Calculated properties

| Formula | Space group | Method | Result |
|---|---|---|---|
| Mn4FeGa | C2/m, #12 | DFT (PBEsol) | volume 11.3 Å³ per atom |
| Hf2N2S | Immm, #71 | r2SCAN meta-GGA | bulk modulus 144 GPa |
| ordered Ba2CrW0.5Mo0.5O6 | R-3m, #166 | r2SCAN meta-GGA | volume 12.9 Å³ per atom |
| Sr3GeN3 | R-3, #148 | HSE06 hybrid DFT | calculated least direct gap 1.17 eV; calculated band gap with spin-orbit coupling 0.79 eV |